[r²SCAN with spin–orbit coupling] orthorhombic MnFeP (Pnma): MAE density = 0.13 MJ/m³, magnetocrystalline anisotropy (MCA) = 0.014 meV per magnetic atom, magnetic anisotropy field HK = 0.25 T, magnetic hardness parameter κ = 0.31, theoretical limit of the magnetic energy product (BH)_max = 217 kJ/m³
[r²SCAN+rVV10] monoclinic RbHgZnCl₅ (No. 15): electric field gradient Vzz at Hg = -23.8 ×10²¹ V/m², η of the EFG at Hg = 0.29
[r²SCAN+rVV10] AuSn3Sb2 (Immm): electric field gradient Vzz at Au = -13.4 ×10²¹ V/m², η of the EFG at Au = 0.41, Au NQCC (absolute value) = 178 MHz, Au NQR frequency ν_NQR (highest line) = 91.3 MHz
[r²SCAN with HSE06 band edges] rhombohedral Ca₂LaNbO₆ (No. 146), Nb-site W (W_Nb), under the most favorable growth conditions for the defect: E_f(q = +1, EF = E_VBM) = -3.11 eV, E_f(q = 0, EF = E_VBM) = 1.03 eV, E_f(q = -1, EF = E_VBM) = 5.60 eV, E_f(q = -2, EF = E_VBM) = 10.50 eV